First-principles data

With AM05, we obtain for a neutral C vacancy (VC) (site 4 of 4) in monoclinic C₄Ge₃Si (Cm, monoclinic) (32-atom supercell, referenced to the pure elements) (remark: doubtful: it includes the strain energy of another functional's geometry) a formation energy of 2.49 eV.
With PBEsol, we obtain for a (100)-oriented β-O₂Pb surface (5.0 Å slab) a specific surface energy of 0.84 J/m^2.